First-principles data

1. Mo3P in C2, S incorporated on the P sublattice, site fraction 1/8: DFT-HSE06 electronic DOS in a window of about ±0.4 eV centered on the Fermi energy 0.555 states/eV per atom
2. FeNb2O6 in C2/m: DFT-PBEsol min. optical phonon freq. at Γ (imag. as negative) -87.33 cm^-1
3. akimotoite (MgSiO3) in R-3, Pd substituting for Mg, 1 in 8: r²SCAN+rVV10 substitution energy 6.6 eV
4. GeSi6C in R3m, Ga incorporated on the Ge sublattice, site fraction 1/4: DFT-PBEsol electronic DOS in a window of about ±0.4 eV centered on the Fermi energy 0.123 states/eV per atom